DFT-r2SCAN predicts that Ge2Mn3 [R-3m] has a bulk modulus B of 73 GPa.
DFT-PBEsol gives Ac3MgIr [Cmcm] a bulk modulus B of 32 GPa.
DFT-r2SCAN predicts that Ga6Li10O38TeZn21 [P3] has a bulk modulus B of 111 GPa.
r²SCAN+rVV10 predicts that InO3Pa [R3m] has a bulk modulus B of 97 GPa.